Computed values

Within r2SCAN meta-GGA, Na₃Tl(NO₃)₄ (space group #155) is found to have an electron eff. mass (ab plane) of 4.9 m_0 and an effective electron mass in the c direction of 13 m_0.
Rb₃Re₂OBr₁₀ (space group #139) was studied in r2SCAN+rVV10, where its electron eff. mass (ab plane) equals 16 m_0 and its effective electron mass in the c direction equals 17 m_0.